Simulation summary

wolframite-type ferrous molybdate in P2/c, monoclinic
functional: optB86b-vdW+SOC
net magnetization: 0.67 μB/atom

SnVW (1 0 1) in I4/mmm, tetragonal, 12.5 Å film
functional: PBEsol
density of electronic states g(E) within roughly 0.2 eV on either side of the Fermi level: 0.960 states/eV per atom

BrClP₂Sr₄ in P2/m, monoclinic, silver replacing strontium (next to 1 Br, 2 Cl and 3 P), 1 in 16
functional: r2SCAN+D3(BJ)-ATM
total spin moment per cell: 1 Bohr magnetons
maximum local spin moment: 0.154 Bohr magnetons

Fe2HfF8 in I-42m
functional: HSE06
net magnetization: 0.73 μB/atom

CaCs₂H₄ in I4/mmm, tetragonal
functional: r2SCAN
calculated energy band gap: 3.44 eV

wurtzite-stannite copper zinc silicon selenide, gallium replacing copper, 1 in 8
functional: HSE06
calculated widest gap in the density of states around EF: 1.622 eV
calculated E_LUMO − E_HOMO: 1.622 eV
expt.: undoped Cu2ZnSiSe4 (orthorhombic, wurtzite-derived, Pmn21): band gap = 2.2 eV

Nb₂S₇SeW₂ in P1, triclinic, tellurium replacing sulfur (site 6 of 7), 1 in 28
functional: rVV10
density of electronic states g(E) within roughly 0.4 eV on either side of the Fermi level: 0.525 states/eV per atom

B₄HfNb₂ in Immm, orthorhombic, gallium replacing boron (9-fold site), 1 in 20
functional: HSE06
density of electronic states g(E) within roughly 0.4 eV on either side of the Fermi level: 0.149 states/eV per atom

Al₄Ni₇Pt in Pm, monoclinic
functional: TM
remark: doubtful: it includes the strain energy of another functional's geometry
mixing enthalpy with respect to Pnma Ni₂Al and Pnma Pt₂Al: -1.914 meV per atom

AsFeSe (1 0 0) in P2₁/c, monoclinic, 10.7 Å film
functional: HISS
remark: doubtful: it includes the strain energy of another functional's geometry
surface energy σ: 1.08 J/m^2

RhIn2 in Fm-3m, (111) surface, 10.9 Å film
functional: r2SCAN
vacuum work function: 4.13 eV

Al₃Pd₂PtZr₃ in P6̄2m, hexagonal
functional: HSE06
remark: doubtful: it includes the strain energy of another functional's geometry
formation energy per atom: -0.98 eV/atom